First-principles data

Bi1 Ni1 Yb1 (F-43m, #216)
functional: r2SCAN+rVV10
ΔE_f: -0.56 eV/atom

Ca26 K1 O27 (Fm-3m, #225)
functional: r2SCAN
ΔE_f: -3.11 eV/atom